RPBE + a Boltzmann size-effect model predicts that rock salt ZrN (averaged over orientations, single crystal with fully diffuse surfaces) (remark: not checked against measurements; its bulk resistivity comes from a calculation that missed its lab check; the phonons aren't converged) has a 295 K resistivity of a 5 nm-thick film of 20.5 uOhm cm, a 295 K resistivity of a 10 nm-thick film of 17.0 uOhm cm, a 295 K resistivity of a 20 nm-thick film of 15.4 uOhm cm and a 295 K resistivity of a 50 nm-thick film of 14.4 uOhm cm.
r²SCAN + a Boltzmann size-effect model predicts that Mo₂CoB₂ (Immm, no. 71) ((010) top surface, current in that plane and perpendicular to [100], single crystal with fully diffuse surfaces) (remark: not checked against measurements; its bulk resistivity comes from a calculation that missed its lab check) has a 295 K resistivity of a 5 nm-thick film of 43.6 uOhm cm, a 295 K resistivity of a 10 nm-thick film of 35.0 uOhm cm and a 295 K resistivity of a 20 nm-thick film of 30.7 uOhm cm.
r²SCAN + a Boltzmann size-effect model gives 9R Li ((10-11) top surface, current in that plane and perpendicular to [-12-10], single crystal with fully diffuse surfaces) a 295 K resistivity of a 5 nm-thick film of 19.3 uOhm cm, a 295 K resistivity of a 10 nm-thick film of 14.2 uOhm cm and a 295 K resistivity of a 20 nm-thick film of 11.4 uOhm cm.
r²SCAN + a Boltzmann size-effect model predicts that L12 PdCu₃ ((110) top surface, current along [001], single crystal with fully diffuse surfaces) (remark: not checked against measurements; its bulk resistivity comes from a calculation that missed its lab check) has a 295 K resistivity of a 5 nm-thick film of 11.2 uOhm cm, a 295 K resistivity of a 10 nm-thick film of 7.13 uOhm cm and a 295 K resistivity of a 20 nm-thick film of 4.92 uOhm cm.
RPBE + a Boltzmann size-effect model predicts that NiZnSb (F-43m) (averaged over orientations, single crystal with fully diffuse surfaces) (remark: not checked against measurements; its bulk resistivity comes from a calculation that missed its lab check) has a 295 K resistivity of a 5 nm-thick film of 20.2 uOhm cm, a 295 K resistivity of a 10 nm-thick film of 15.3 uOhm cm, a 295 K resistivity of a 20 nm-thick film of 12.7 uOhm cm and a 295 K resistivity of a 50 nm-thick film of 11.1 uOhm cm.
r²SCAN + a Boltzmann size-effect model gives C40 VSi₂ (P6₂22, no. 180) ((0001) top surface, current along [11-20], single crystal with fully diffuse surfaces) (remark: not checked against measurements; its bulk resistivity comes from a calculation that missed its lab check) a 295 K resistivity of a 5 nm-thick film of 83.0 uOhm cm, a 295 K resistivity of a 10 nm-thick film of 76.6 uOhm cm and a 295 K resistivity of a 20 nm-thick film of 73.1 uOhm cm.
RPBE + a Boltzmann size-effect model predicts that B2 MgAg (Pm-3m) (averaged over orientations, single crystal with fully diffuse surfaces) (remark: not checked against measurements; its bulk resistivity comes from a calculation that missed its lab check) has a 295 K resistivity of a 5 nm-thick film of 12.4 uOhm cm, a 295 K resistivity of a 10 nm-thick film of 8.44 uOhm cm, a 295 K resistivity of a 20 nm-thick film of 6.24 uOhm cm and a 295 K resistivity of a 50 nm-thick film of 4.82 uOhm cm.
r²SCAN + a Boltzmann size-effect model gives PtPb (P63/mmc) ((11-20) top surface, current in that plane and perpendicular to [0001], single crystal with fully diffuse surfaces) (remark: not checked against measurements; its bulk resistivity comes from a calculation that missed its lab check) a 295 K resistivity of a 5 nm-thick film of 22.7 uOhm cm, a 295 K resistivity of a 10 nm-thick film of 18.2 uOhm cm and a 295 K resistivity of a 20 nm-thick film of 15.9 uOhm cm.
r²SCAN + a Boltzmann size-effect model predicts that B2 ScRu (Pm3̄m, no. 221) ((111) top surface, current along [10-1], single crystal with fully diffuse surfaces) (remark: not checked against measurements; its bulk resistivity comes from a calculation that missed its lab check) has a 295 K resistivity of a 5 nm-thick film of 15.8 uOhm cm, a 295 K resistivity of a 10 nm-thick film of 11.3 uOhm cm and a 295 K resistivity of a 20 nm-thick film of 8.86 uOhm cm.
r²SCAN + a Boltzmann size-effect model predicts that D022 Al₃V (averaged over orientations, single crystal with fully diffuse surfaces, D022 structure) (remark: not checked against measurements; its bulk resistivity comes from a calculation that missed its lab check) has a 295 K resistivity of a 5 nm-thick film of 131 uOhm cm, a 295 K resistivity of a 10 nm-thick film of 89.4 uOhm cm, a 295 K resistivity of a 20 nm-thick film of 64.8 uOhm cm and a 295 K resistivity of a 50 nm-thick film of 47.1 uOhm cm.
r²SCAN + a Boltzmann size-effect model gives B2 PdAl (Pm3̄m, no. 221) ((110) top surface, current in that plane and perpendicular to [001], single crystal with fully diffuse surfaces) (remark: not checked against measurements; its bulk resistivity comes from a calculation that missed its lab check) a 295 K resistivity of a 5 nm-thick film of 14.6 uOhm cm, a 295 K resistivity of a 10 nm-thick film of 10.9 uOhm cm and a 295 K resistivity of a 20 nm-thick film of 9.00 uOhm cm.
r²SCAN + a Boltzmann size-effect model gives Heusler MgNi₂In ((110) top surface, current in that plane and perpendicular to [1-10], single crystal with fully diffuse surfaces) (remark: not checked against measurements; its bulk resistivity comes from a calculation that missed its lab check) a 295 K resistivity of a 5 nm-thick film of 12.8 uOhm cm, a 295 K resistivity of a 10 nm-thick film of 10.1 uOhm cm and a 295 K resistivity of a 20 nm-thick film of 8.43 uOhm cm.
r²SCAN + a Boltzmann size-effect model predicts that CaAg₂Ge₂ (I4/mmm, no. 139) (averaged over orientations, single crystal with fully diffuse surfaces) (remark: not checked against measurements; its bulk resistivity comes from a calculation that missed its lab check) has a 295 K resistivity of a 5 nm-thick film of 27.4 uOhm cm, a 295 K resistivity of a 10 nm-thick film of 20.0 uOhm cm, a 295 K resistivity of a 20 nm-thick film of 15.9 uOhm cm and a 295 K resistivity of a 50 nm-thick film of 13.4 uOhm cm.
r²SCAN + a Boltzmann size-effect model gives LiIrAl₂ (Fm3̄m, no. 225) ((110) top surface, current along [1-10], single crystal with fully diffuse surfaces) (remark: not checked against measurements; its bulk resistivity comes from a calculation that missed its lab check) a 295 K resistivity of a 5 nm-thick film of 16.1 uOhm cm, a 295 K resistivity of a 10 nm-thick film of 13.0 uOhm cm and a 295 K resistivity of a 20 nm-thick film of 11.3 uOhm cm.
r²SCAN + spin-orbit coupling + a Boltzmann size-effect model gives L12 VRh₃ (averaged over orientations, single crystal with fully diffuse surfaces) (remark: not checked against measurements; its bulk resistivity comes from a calculation that missed its lab check) a 295 K resistivity of a 5 nm-thick film of 19.6 uOhm cm, a 295 K resistivity of a 10 nm-thick film of 15.2 uOhm cm, a 295 K resistivity of a 20 nm-thick film of 12.8 uOhm cm and a 295 K resistivity of a 50 nm-thick film of 11.4 uOhm cm.
r²SCAN + a Boltzmann size-effect model gives L21 ScCu₂In (averaged over orientations, single crystal with fully diffuse surfaces) (remark: not checked against measurements; its bulk resistivity comes from a calculation that missed its lab check) a 295 K resistivity of a 5 nm-thick film of 27.6 uOhm cm, a 295 K resistivity of a 10 nm-thick film of 20.9 uOhm cm, a 295 K resistivity of a 20 nm-thick film of 17.3 uOhm cm and a 295 K resistivity of a 50 nm-thick film of 15.2 uOhm cm.